DFT results

We ran r²SCAN on Ga2AlAsSe3 (No. 1) and found that its bulk modulus is 47 GPa.
We ran r²SCAN+rVV10 on Sc7In3 (No. 71) and found that its ΔEf is -0.4 eV per atom.
When Lu2MgO4 (No. 63) is calculated with r²SCAN, the ΔEf is -3.4 eV per atom.
We ran r²SCAN+rVV10 on La3ZnO (Imma) and found that its ΔEf is -1.4 eV per atom.
In experiments on HfO2 (P21/c), the formation enthalpy is -1144.7 kJ/mol, or -3.9547 eV/atom (monoclinic, 298 K). We ran r²SCAN+U on m-hafnium dioxide and found that its ΔEf is -3.9 eV per atom.
We ran r²SCAN on TiVTc2 (No. 225) and found that its net magnetic moment μ is 0.0 μB/atom.
We ran r²SCAN on CdCr4Se8 (No. 216) and found that its highest magnetic moment on any atom is 2.83 μ_B, its magnetization is 0.40 T, its Fermi-level spin polarization magnitude is 50 % and its energy gain of the FM state over the most stable alternative spin configuration is 53 meV per magnetic atom.
Measurements on Mg3BN3 (P63/mmc) find a density of 2.4 g/cm³ (hexagonal, Mg3BN3(I), low-pressure phase, calculated from lattice parameters). We ran r²SCAN on low-pressure magnesium boronitride and found that its mass density is 2.41 g/cm³, its decomposition energy (negative if stable) is 16 meV atom⁻¹ and its cohesive energy (E_coh) is 4.71 eV per atom.
When hafnon (hafnium(IV) silicate) (temperature: 300, mass of: Hf, mass: 91.2) is calculated with Boltzmann equation in r²SCAN, with Hf's mass set to 91.2, the coherence fraction κC/(κP + κC) at room temperature from r2SCAN BTE calculations with one element's mass modified is 1.67 %, the four-phonon scattering fraction for heat-carrying modes at room temperature from the Boltzmann transport equation with r2SCAN and an altered atomic mass for one element is 3.4 %, the phonon mean free path at 50% cumulative lattice thermal conductivity at room temperature (BTE, r2SCAN, one element's mass changed) is 59.4 nm, the lattice thermal conductivity along the a axis at room temperature from the Boltzmann transport equation in r2SCAN with the atomic mass of one element changed is 21.92 W m⁻¹ K⁻¹, the b-axis lattice thermal conductivity at room temperature (BTE, r2SCAN) with the atomic mass of one element changed is 21.92 W m⁻¹ K⁻¹ and the r²SCAN Boltzmann transport lattice thermal conductivity κ_lat along c at room temperature with an artificial mass for one element is 25.45 W m⁻¹ K⁻¹.
Experimentally, PtSn (P63/mmc) has a band gap of 0 eV (B8_1, a metal, no gap). When NiAs-type PtSn (No. 194) is calculated with r²SCAN, the calculated band gap is 0.0 eV.
When AgMgGaTe3 (No. 9) is calculated with HSE, the net magnetic moment μ is 0.0 μB/atom.
We ran r²SCAN with spin-orbit coupling on Y3Au4Zn2 (No. 44) and found that its mean spin-splitting energy ⟨ΔE⟩ at EF (r²SCAN) is 58 meV.
We ran r²SCAN on Ge2N3H (No. 36) and found that its mass density is 4.51 g/cm³, its decomposition energy (negative if stable) is -8 meV atom⁻¹ and its cohesive energy (E_coh) is 4.29 eV per atom.
We ran HSE on AgMg2AlTe4 (No. 121) and found that its calculated band gap is 2.6 eV.
We ran r²SCAN on Ti4CO (No. 74) and found that its ΔEf is -1.3 eV per atom.
When Pd3Zn5 (No. 123) is calculated with r²SCAN, the average volume per atom is 14 Å³/atom.
We ran HSEsol on CuGaTeS (No. 9) and found that its high-frequency dielectric constant is 8.18, its lowest Γ-point optical vibrational wavenumber is 69 cm^-1 and its highest phonon frequency at Γ with the non-analytical term correction is 369 cm^-1.
When FePt5 (No. 65) is calculated with phonons alone in PBEsol, with the spins held in order, at 300 K, the phonon-limited electron mean free path at room temperature is 9.7 nm and the resistivity due to electron-phonon scattering at room temperature is 13.77 uOhm cm.
We ran r²SCAN+rVV10 on CsErS2 (No. 166) and found that its average volume per atom is 28 Å³/atom.
Experiment gives Ba2BiInS5 (Cmc21) an optical gap of 1.55 eV (powder, 298 K, diffuse reflectance). We ran HSE on Ba2BiInS5 (No. 36) and found that its calculated band gap is 2.3 eV.
We ran r²SCAN+rVV10 on Cs2LiTaTe4 (Fddd) and found that its average volume per atom is 41 Å³/atom.
We ran r²SCAN on scandium digermanate (No. 14) (remark: without LO-TO splitting) and found that its highest phonon wavenumber at q = 0 (without LO–TO splitting) is 1073 cm^-1.
We ran MPB, on r²SCAN+rVV10 with the gap of HSE06 on rock-salt MgS (Fm-3m) and found that its minimum pitch between two waveguides at 633 nm is 848 nm.
When ZnNbO3F (No. 11) is calculated with r²SCAN+U, the mass density is 5.09 g/cm³ and the decomposition energy (negative if stable) is 32 meV atom⁻¹.
When Na2UTeO7 (Imma) (temperature: 900, bands: hse06, carriers: electrons, doping: 19) is calculated with strained cells' levels (r²SCAN, without spin-orbit coupling), the conduction-band deformation potential is 1.3 eV.
When the (0001) surface of Li4YAs2 (R-3m) is calculated with GGA-PBEsol, the electron work function is 2.2 eV.
We ran HSE06+D3 on Ba12Ga3O5 (No. 230) and found that its ΔEf is -1.4 eV per atom.
When CaAlSiH (No. 156) is calculated with r²SCAN+rVV10, the bulk modulus is 59 GPa.
When Ta3SnC (No. 63) is calculated with r²SCAN, the net magnetic moment μ is 0.0 μB/atom.
We ran Boltzmann equation in the hybrid HSE06, with Hg's mass set to 65.4 on CuHg2GaS4 (No. 82) (temperature: 300, mass of: Hg, mass: 65.4) and found that its average lattice thermal conductivity at room temperature from the Boltzmann transport equation (HSE06, mass of one element changed) is 2.89 W m⁻¹ K⁻¹, its phonon thermal conductivity κph in the best heat-conducting direction at room temperature from HSE06 Boltzmann transport, with the mass of one atomic species altered is 2.92 W m⁻¹ K⁻¹, its lattice thermal conductivity along the least conductive direction at room temperature (BTE, HSE06, atomic mass of one element changed) is 2.83 W m⁻¹ K⁻¹, its κph along the most conductive direction divided by κph along the least conductive at room temperature (Peierls–Boltzmann equation, HSE06, one element's mass artificially changed) is 1.03, its average isotopically pure lattice thermal conductivity at room temperature (BTE, HSE06, atomic mass of one element changed) is 2.89 W m⁻¹ K⁻¹ and its mean relative phonon linewidth at room temperature (BTE, HSE06, one element's mass changed) is 4.17 %.
When Mn3CoB4 (Pm) is calculated with r²SCAN, the shear modulus μ is 176 GPa and the E is 430 GPa.
As measured, Ga8O5(BO4)(BO3)3 (C2/m) has a band gap of 4.46 eV (powder, sol-gel synthesis). When Ga8O5(BO4)(BO3)3 (Cm) is calculated with HSE, the calculated direct band gap is 4.82 eV, the mass density is 4.35 g/cm³ and the decomposition energy (negative if stable) is 6 meV atom⁻¹.